PBE0-D3(BJ)//ωB97X-D3(BJ) gives gaseous Hf(OH)4 (name: tetrahydroxohafnium) (remark: not checked against measurements) an ionisation energy (vertical) of 10.52 eV and an AIE of 10.22 eV.

r2SCAN-D4//ωB97X-D3(BJ) predicts that gaseous ZnCl(acac) (name: (acetylacetonato)chlorozinc) (remark: not checked against measurements) has an ionisation energy (vertical) of 8.95 eV, an AIE of 8.69 eV, a VEA of 0.32 eV, an adiabatic EA of 0.72 eV and an anion vertical detachment energy of 0.96 eV.

ωB97M-V//ωB97X-D3(BJ) gives gaseous ZrF(OH) (name: fluoro(hydroxo)zirconium) (remark: not checked against measurements; a ground state's spin is unsure; not a one-electron transition, so may not be a spectrum's first strong band) an ionisation energy (vertical) of 6.75 eV.

B2GP-PLYP-D3(BJ)//ωB97X-D3(BJ) predicts that gaseous SbI2 (name: antimony diiodide) (remark: not checked against measurements) has an ionisation energy (vertical) of 7.66 eV and an AIE of 7.72 eV.